Calculated properties

Sn2GeTe2Se2 (C2/m) / optPBE-vdW (remark: doubtful: this method may have relaxed the cell to another structure than the given one) / electronic DOS in a window of about ±0.4 eV centered on the Fermi energy 0.255 states/eV per atom / ΔE_mix vs. C2/m Sn2GeTe4 and C2/m Sn2GeSe4 -0.338 meV atom⁻¹
Zn2Pd5La2 (P4/mmm), neutral zinc self-interstitial (Zn_{i}), 36-atom simulation cell / PBEsol / electronic DOS in a window of about ±0.4 eV centered on the Fermi energy 0.398 states/eV per atom
V4Rh4Co (I4/mmm), Pd substituting for Rh, 1 in 12 / r2SCAN / electronic DOS in a window of about ±0.4 eV centered on the Fermi energy 1.034 states/eV per atom
Ru2SrGeAs (I4mm), neutral strontium self-interstitial (Sr_{i}), 25-atom simulation cell / r2SCAN / electronic DOS in a window of about ±0.4 eV centered on the Fermi energy 0.384 states/eV per atom
hexagonal niobium diboride / LDA / electronic DOS in a window of about ±0.4 eV centered on the Fermi energy 0.325 states/eV per atom
Mo2Zr2C3 (R3m), neutral missing molybdenum atom (v_{Mo}) (3-fold site), 28-atom simulation cell / r2SCAN+D3(BJ)-ATM / electronic DOS in a window of about ±0.4 eV centered on the Fermi energy 0.475 states/eV per atom
RuTa2Si2 (C2/m) / GAM / electronic DOS in a window of about ±0.4 eV centered on the Fermi energy 0.464 states/eV per atom
Ni12Pt2Si7 (P-6), neutral missing platinum atom (v_{Pt}) (site 2 of 2), 42-atom simulation cell / HSE06 / electronic DOS in a window of about ±0.4 eV centered on the Fermi energy 0.275 states/eV per atom
Fe3Sc (R-3m), neutral missing iron atom (v_{Fe}) (site 3 of 3), 36-atom simulation cell / PBEsol / electronic DOS in a window of about ±0.4 eV centered on the Fermi energy 1.030 states/eV per atom / spin polarization around the Fermi energy -6.12 % / total magnetization of the cell 36.84 μB / maximum atom-resolved spin moment 1.873 μB
Ba3Ge2Te6 (I4/mmm), neutral Ba interstitial, 33-atom cell / PBEsol (remark: doubtful: the average over energy may be far from the value at the Fermi level itself, and can even change the other way) / electronic DOS in a window of about ±0.4 eV centered on the Fermi energy 0.248 states/eV per atom
Fe2UP2 (I4/mmm) / PBEsol / electronic DOS in a window of about ±0.4 eV centered on the Fermi energy 1.480 states/eV per atom / spin polarization around the Fermi energy 9.33 % / maximum atom-resolved spin moment 0.257 μB
Sc7Mg7P2Se12 (R3), short dopant–dopant distance / HSE06 / electronic DOS in a window of about ±0.4 eV centered on the Fermi energy 0.394 states/eV per atom
AlAuLu (P31m), zinc substituting for aluminum (Zn_{Al}), 1 out of 9 / HSEsol / electronic DOS in a window of about ±0.4 eV centered on the Fermi energy 0.418 states/eV per atom
Sn2Ag5 (P-1) / HSE12s / electronic DOS in a window of about ±0.4 eV centered on the Fermi energy 0.268 states/eV per atom
ScY3La3Se8 (R-3m), neutral scandium-on-selenium antisite (Sc_{Se}) (5-fold site), 30-atom simulation cell / r2SCAN / electronic DOS in a window of about ±0.4 eV centered on the Fermi energy 0.543 states/eV per atom
Sn3Y4 (I-43d), neutral tin-on-yttrium antisite (Sn_{Y}), 28-atom simulation cell / LDA / electronic DOS in a window of about ±0.4 eV centered on the Fermi energy 0.500 states/eV per atom
Ga4NP2Sb (P3m1) / HSEsol / electronic DOS in a window of about ±0.4 eV centered on the Fermi energy 0.077 states/eV per atom
MgGa12 (Im-3), neutral Mg vacancy, 52-atom cell / PBEsol / electronic DOS in a window of about ±0.4 eV centered on the Fermi energy 0.382 states/eV per atom
Al6Rh5Ir (C2/m), zinc substituting for aluminum (Zn_{Al}) (next to 2 Ir and 6 Rh), 1 out of 18 / PBEsol / electronic DOS in a window of about ±0.4 eV centered on the Fermi energy 0.293 states/eV per atom
IrRu (I41/amd), gold substituting for iridium (Au_{Ir}), 1 out of 16 / LDA / electronic DOS in a window of about ±0.4 eV centered on the Fermi energy 0.993 states/eV per atom
hP16-tungsten triboride, neutral interstitial nitrogen atom (N_{i}), 48-atom simulation cell / r2SCAN / electronic DOS in a window of about ±0.4 eV centered on the Fermi energy 0.150 states/eV per atom
Mo3TiN4 (P3m1) / AM05 / electronic DOS in a window of about ±0.4 eV centered on the Fermi energy 0.417 states/eV per atom
BiCuAu5 (P4/mmm), silver substituting for bismuth (Ag_{Bi}), 1 out of 4 / HISS / electronic DOS in a window of about ±0.4 eV centered on the Fermi energy 0.266 states/eV per atom
NbTaCN (P3m1) / HSE12s / electronic DOS in a window of about ±0.4 eV centered on the Fermi energy 0.315 states/eV per atom
diniobium carbide (P-3m1), copper substituting for niobium (Cu_{Nb}), 1 out of 18 / PBEsol / electronic DOS in a window of about ±0.4 eV centered on the Fermi energy 0.482 states/eV per atom
NbO-type tungsten mononitride / OFR2 / electronic DOS in a window of about ±0.4 eV centered on the Fermi energy 0.275 states/eV per atom
Al2GaInSb4 (P-42m) / r2SCAN+SOC / electronic DOS in a window of about ±0.4 eV centered on the Fermi energy 0.386 states/eV per atom
Ag2PtRhBa8 (P2/m) / HSE06 / electronic DOS in a window of about ±0.4 eV centered on the Fermi energy 0.512 states/eV per atom
Ni2Nb (I4/mmm), neutral missing nickel atom (v_{Ni}), 27-atom simulation cell / mBEEF / electronic DOS in a window of about ±0.4 eV centered on the Fermi energy 0.599 states/eV per atom
Si3Te4 (C2/m) / HSE03 / electronic DOS in a window of about ±0.4 eV centered on the Fermi energy 0.294 states/eV per atom
AgSr2Ge2 (C2/m), neutral interstitial carbon atom (C_{i}), 30-atom simulation cell / WC / electronic DOS in a window of about ±0.4 eV centered on the Fermi energy 0.342 states/eV per atom
AlInLa14 (P4/mmm) / PBEsol / electronic DOS in a window of about ±0.4 eV centered on the Fermi energy 1.344 states/eV per atom